DFT results

We ran HSE06 on In2Al3PAs4 (No. 44) and found that its calculated band gap is 1.87 eV.

When Mg5BeNiS8 (No. 71) is calculated with evGW@r²SCAN, the calculated band gap is 2.27 eV.

We ran HSE06 on TiSTe (No. 24) and found that its calculated band gap is 1.00 eV.

When ZrRuFeSn (No. 131) is calculated with HSE06, the calculated band gap is 1.14 eV.

When In6N2P3Sb (Pm) is calculated with HSE06, the calculated band gap is 0.00 eV.

We ran HSE12s on IrCu15 (No. 187) and found that its calculated band gap is 0.00 eV.

When Pd8Ni3Pt (No. 1) (+1.6% uniaxial strain along [100]) is calculated with HSE06, the calculated band gap is 0.00 eV.

When Mg4La4BiSb3O2 (No. 38) is calculated with LDA, the calculated band gap is 0.00 eV.